| compound | symmetry | system | theory | result |
|---|---|---|---|---|
| Na2HfI6 | R-3 | sheet, 1 layer | mBEEF | ionization potential (IP) 7.11 eV |
| MnPt7Ge2 | I4/mmm | (100) surface, 3.9 Å film | HSE06 | magnetic moment 0.50 μ_B/atom |